We ran HSE06 on r2SCAN geometries on an O atom (bonded to 2 In and 1 Ga; 3.52 Å from the defect) at interstitial H (charge +1; as a hydroxyl; nearest metals Zn at 2.6 Å, Ga at 2.6 Å, Zn at 2.7 Å, In at 2.8 Å and In at 3.2 Å) in amorphous InGaZnO4 (cooled at 3 K/ps) (remark: such values missed their lab check; a learned potential made the glass; includes a lasting rearrangement of the glass) and found that its quadrupole coupling C_Q of ¹⁷O is 4.86 MHz.